Computed values

Task: estimate the r2SCAN on r2SCAN+rVV10 geometries result for one CO2 molecule in As2Se3 (amorphous) (remark: not checked against measurements; a learned potential made the glass).
Answer: median over 5 cells of the minimum solution energy (relative to the free gas, negative if bound) 0.06 eV